Calculated properties

r2SCAN predicts that Cd5PbTe6 (C2/m) has an average distance from the Pb site to its 2 nearest neighbors of 3.172 Å.